According to DD-PBE0 on HSE06 geometries, the Ir$_{\mathrm{Zr}}$ defect in monoclinic ZrO$_{2}$ (charge +2, spin 3/2, about C1 symmetry, nucleus: O with 1 Ir at 1.93 Å and 2 Zr at 2.14 Å, 1.93 Å from the atom with the most spin) has a ¹⁷O Fermi contact term of -4.08 MHz, an anisotropic part b of the ¹⁷O hyperfine interaction (A∥ = a$_{iso}$ + 2b) of -5.47 MHz, a ¹⁷O quadrupolar coupling constant C$_{Q}$ of -5.30 MHz and an integrated spin magnetization in the atom's Voronoi volume of 0.124 electrons.
According to r2SCAN+rVV10, (001)-oriented polar orthorhombic Hf$_{0.5}$Zr$_{0.5}$O$_{2}$ (space group Pca2_1) between short-circuited (110)-oriented tungsten electrodes (8 cation planes thick, ordered alloy, bcc W strained to fit the film, abrupt single-domain model, polarization counted from cubic fluorite, polarized from bottom to top, with one added H atom between cation planes 3 and 4 from the bottom, one per 79 Å², neutral cell) (remark: not checked against measurements) has an uncorrected formation energy of the extra H referenced to H$_{2}$ at 0 K of 1.10 eV, a Bader electron transfer ΔN (defect → bottom-electrode atoms) of 0.15, an excess Bader electron count due to the defect, summed over the top electrode's own atoms of 0.08 and a Bader charge of the added H of 0.61 e.
According to r²SCAN, a free-standing wire, 1.14 nm across and running along [110], of intermetallic PtAl$_{2}$ (Fm$\bar{3}$m) (25 atoms per repeat, as Al16Pt9) has a DOS at E$_{F}$ of 0.638 states/(eV atom).
At the r²SCAN level, an extra Al atom in amorphous Al2SiO5 (charge 0, mean over cells) (remark: a learned potential made the glass) shows a Bader charge of Al at the migration saddle point of 1.46 e.
According to r2SCAN+rVV10, one N2 molecule in Nb$_{2}$O$_{5}$ with an amorphous structure (remark: not checked against measurements; a learned potential made the glass; in some cells a lower path may be missing, or the energy may include a settling of the glass) has a 5-cell median of the bottleneck energy on the easiest diffusion path through the glass, relative to the most stable site of 2.20 eV and a zero-point-corrected migration barrier (maximum along the most favorable pathway through the glass, referenced to the deepest site, median of 5 simulation cells) of 2.23 eV.
According to r2SCAN on HSE06 geometries, the Zn$_{\mathrm{Ga}}$–Zr$_{\mathrm{Ga}}$ pair in monoclinic Ga$_{2}$O$_{3}$ (charge +1, spin 1/2, on the Ga site with 4 O at a mean 1.84 Å and the Ga site with 6 O at a mean 2.00 Å, about C1 symmetry, nucleus: O with 3 Ga at 1.87 to 2.03 Å, 2.38 Å from the atom with the most spin) has a ¹⁷O quadrupolar coupling constant C$_{Q}$ of 0.73 MHz and an integrated spin magnetization in the atom's Voronoi volume of 0.271 electrons.
According to CCSD(T)//ωB97X-D3(BJ), gaseous MoCp(NH2)2 (name: diamido(cyclopentadienyl)molybdenum) (remark: not checked against measurements; a ground state's spin is unsure) has an adiabatic ionization potential of 5.89 eV, a vertical first electron affinity of 0.35 eV, an AEA of 0.55 eV and a vertical detachment energy (VDE) of the anion of 0.55 eV.
According to HSE06 ΔSCF on r2SCAN+rVV10 geometries, a C atom (in C6H14O3V; bonded to 3 H and C; one of 4 alike) of the adsorbed product of the step O-H* + VO(OiPr)3 → O-VO(OiPr)2* + iPrOH on HfO$_{2}$($\bar{1}$11) (monoclinic, hydroxylated, 2.3 terminal OH nm⁻² + 2.3 bridging OH nm⁻²) (coverage 0.76 per nm²) (remark: not checked against measurements; the product may have lower forms) has a core-level C 1s binding-energy shift (relative to C bonded to 3 H and C in gaseous VO(OiPr)3) of -0.68 eV.
At the rev-vdW-DF2 level, Si$_{2}$Cl$_{6}$(ads) on (Ni,Si)-terminated NiSi(111) with Cl preadsorbed at 5.2 nm⁻² (1.16 nm² cell) shows a q$_{Bader}$(ads) of 0.00 e, a work function change upon adsorption, ΔΦ of -0.07 eV and a top harmonic vibrational frequency of the adsorbed species of 593 cm^-1.
According to r2SCAN+rVV10, wurtzite GaN with Be on 4.17% of the cation sites and Hf on 4.17% of the cation sites (stress-free, one quasi-random Ga44Be2Hf2N48 cell) has an effective coordination number of nitrogen of 4.0 and an average length of bonds to N of 1.942 angstrom.
According to PBEsol, Ru at the coherent interface of Rh(111) with Ru(0001) (one solute atom per 0.75 nm², matched at 1:1 surface cells, rotated by 0°, Ru strained by -0.6% and -0.6%) (remark: the same calculation in r2SCAN missed its lab check; an idealized interface, with no sites tried inside the Ru; the conductor would break within itself first) has a solute-induced change in the work of separation per solute atom in the Rice-Wang model, solute on the Rh side after fracture (negative = embrittling) of -0.11 eV.
According to PBEsol on HSE06 geometries, Mg on In's site next to Si on In's site in bixbyite In2O3 (Ia-3) (charge +1, spin 1/2, on the In site with 6 O at a mean 2.18 Å and the In site with 6 O at a mean 2.19 Å, about C1 symmetry, nucleus: O with 1 Si at 1.68 Å and 1 In at 2.34 Å, 2.62 Å from the atom with the most spin) (remark: a lower, rearranged state exists) has a ¹⁷O Fermi contact term of -2.83 MHz, an anisotropic part b of the ¹⁷O hyperfine interaction (A∥ = a$_{iso}$ + 2b) of -16.6 MHz, a ¹⁷O quadrupolar coupling constant C$_{Q}$ of -3.51 MHz and an integrated spin magnetization in the atom's Voronoi volume of 0.103 electrons.
According to RPBE on r2SCAN+rVV10 geometries, a metal-ferroelectric-metal stack of (111)-oriented Pca2_1 Hf$_{0.5}$Zr$_{0.5}$O$_{2}$ and Pt(111) electrodes at zero bias (6 cation planes thick, ordered alloy, fcc Pt strained to fit the film, abrupt single-domain model, polarization counted from cubic fluorite, with Al in place of all the outermost cations and 1/2 O removed for each outermost cation at its top interface, at the top electrode) (remark: the same calculation in r2SCAN+rVV10 missed its lab check; an electrode reconstructed; includes any change in the interface's bonding) has a change in electron barrier height on polarisation reversal (pointing away from the electrode minus towards it) of -0.48 eV.
According to r²SCAN, the 36 In atoms in amorphous multicomponent oxide with In, Ga and Zn cations in a mole ratio of 3:2:1 (defect-free, quenched sample 6) (remark: not checked against measurements; a learned potential made the glass) has a standard deviation of per-atom In 1s binding-energy shifts in the initial-state approximation of 0.25 eV, a minimum initial-state ΔBE(In 1s) referenced to the average BE of -0.62 eV and a highest initial-state In 1s core-level shift (CLS) with respect to the atoms' mean binding energy of 0.59 eV.
At the ωB97M-V/SMD//B3LYP-D4 with no outer waters level, the aqueous [WOF$_{2}$(OH)$_{3}$]²⁻ ion (octahedral, doublet) shows an orbital energy of the HOMO of -7.058 eV, an orbital energy of the possibly diffuse LUMO of 1.024 eV, an implicit solvation energy of -905.8 kJ mol⁻¹ and a μ (center-of-mass origin) of 2.95 D.
At the r2SCAN+rVV10//rev-vdW-DF2 level, solid Os(C6H8)(C6H6) (C6H8 has SMILES C1=CCCC=C1) (molecular crystal, space group P212121, 4 formula units per primitive cell, hypothetical packing copied from the Ru analogue) (remark: the same calculation in rev-vdW-DF2 missed its lab check on differences between like compounds; melting and decomposition are ignored) shows a log₁₀[p$_{vap}$(25 °C)/Pa] of -2.2, a log₁₀[p$_{vap}$(50 °C)/Pa] of -0.8, a log₁₀[p$_{vap}$(100 °C)/Pa] of 1.4, a log₁₀[p$_{vap}$(150 °C)/Pa] of 3.1 and a T$_{sub}$(P$_{vap}$ = 1 Torr) of 394 K.